Simulation summary

| Crystal | Symmetry | System | Functional | Result |
|---|---|---|---|---|
| Mo₂SeS₃ | - | sheet, under an in-plane biaxial strain of -0.8% | Stillinger-Weber (force field) | E(ε) − E(0) 1.547 meV per atom; mean in-plane stress (σxx + σyy)/2 (negative in compression) -1.089 N/m |
| ZnCdTe2 | P3m1 | -1.5% uniaxial strain along [11-20] | bond-order (force field) | cell volume per atom 31 Å3/atom |